Calculated properties

compound & system & method & remark & ¹⁷O quadrupolar coupling constant C_Q [MHz] \\
\hline
amorphous InGaZnO4 with a low mass density of 5.24 g cm⁻³ & O atom (bonded to 1 In, 1 Ga and 1 Zn; 3.23 Å from the defect) at an O vacancy holding one H (charge +1; as H on metal; the missing O was bonded to 2 In and 2 Zn; nearest metals In at 2.0 Å, Zn at 2.2 Å, In at 2.2 Å, Zn at 2.3 Å and Ga at 3.4 Å) & HSE06 on r2SCAN geometries & such values missed their lab check; a learned potential made the glass; the sign means little, as η is near 1 & 3.09 \\
amorphous indium gallium zinc oxide with an atomic ratio of In:Ga:Zn = 1:4:1 & O atom (bonded to 1 In, 1 Ga and 1 Zn; 2.76 Å from the defect) at an O vacancy holding one H (charge +1; as H on metal; the missing O was bonded to 3 Ga; nearest metals Ga at 1.8 Å, Ga at 2.0 Å, Ga at 2.1 Å, Ga at 2.8 Å and Ga at 3.4 Å) & LAK on r2SCAN geometries & such values missed their lab check; a learned potential made the glass & 3.52 \\